DFT results

When a slab model of the orthorhombic Pbcn Hf$_{0.5}$Zr$_{0.5}$O$_{2}$ (111) surface (free-standing, 5 cation layers) (indexed on a 4.9 × 5.7 × 5.2 Å cell, Hf and Zr in alternate planes, with 2 H2O taken up on each face per 48 Å² cell) is calculated with r2SCAN+rVV10 (remark: not checked against measurements; sensitive to the arrangement of H), the mean cation Bader charge Q$_{B}$ in cation layer 1 from the higher-vacuum-level side is 2.66 e, the mean cation Bader charge Q$_{B}$ in cation layer 2 from the higher-vacuum-level side is 2.68 e, the mean cation Bader charge Q$_{B}$ in cation layer 3 from the higher-vacuum-level side is 2.68 e, the mean cation Bader charge Q$_{B}$ in cation layer 4 from the higher-vacuum-level side is 2.68 e and the mean cation Bader charge Q$_{B}$ in cation layer 5 from the higher-vacuum-level side is 2.66 e.